DFT results

Crystal; Case; Method; Remark; Adsorption energy for molecular (undissociated) adsorption, negative if favorable [eV]
methylated amorphous SiO2 with 2.8 × 10¹⁴ Si-CH3/cm² and 1.4 × 10¹⁴ OH/cm² (SiOCH model); "RuO4 adsorbed on a full inhibitor layer of bis(dimethylamino)dimethylsilane (bound by SiMe2(NMe2)2 + H* → SiC4H12N* + C2H7N; 0.7 per nm²), 1.45 nm² surface unit cell"; optB88-vdW//r2SCAN+rVV10; "not checked against measurements; one patch of a glass that a learned potential made; the slab may have a lower form"; -0.61
bare Ru(0001); "tricarbonyl(trimethylenemethane)ruthenium adsorbed on a full inhibitor layer of HCOOH (bound by HCOOH → CHO2* + ½ H2; 7.6 per nm²), 1.57 nm² cell"; r2SCAN+rVV10; not checked against measurements; -0.61